[DFT-PBEsol] BaCaTaNbO6 (space group F-43m): E_f = -2.90 eV atom⁻¹
[MACE-MPA-0 (machine-learned potential)] CoPt2Cu5 (space group I4/mmm, No. 139): E_f = 0.01 eV atom⁻¹
[DFT-HSE06] vanadyl phosphate (VPO5) (space group P4/nmm, No. 129), initial symmetry P4/nmm (remark: doubtful: it relaxed to a cell whose proportions differ from the given one's by over 8%): E_f = -2.37 eV atom⁻¹; vs expt.: VPO5 (phase not stated): formation enthalpy = -1658.5 kJ/mol (298 K)
[DFT-HSE06] Fr4AgBr3 (space group Cmmm, No. 65): E_f = -1.36 eV atom⁻¹
[DFT-PBEsol] Sc2VAlO6 (space group R3, No. 146): E_f = -3.14 eV atom⁻¹
[DFT-r2SCAN] Hf5Ga2N3 (space group R-3m, No. 166): E_f = -1.41 eV atom⁻¹
[DFT-r2SCAN] BaLaBiZrO6 (space group R3, No. 146): E_f = -2.98 eV atom⁻¹
[DFT-r2SCAN] GdZnGa (space group P63/mmc, No. 194): E_f = -0.61 eV atom⁻¹